Computed values

DFT-PBEsol predicts that Cl replacing N in the TiN(001) / a-HfO2 / TiN(001) stack (in the electrode's outer plane at interface 1, at a site bonded to 5 Ti, 8.6×10¹³ per cm²) (remark: one site in one model) has a charge state of the Cl atom by Bader charge partitioning of -0.78 e.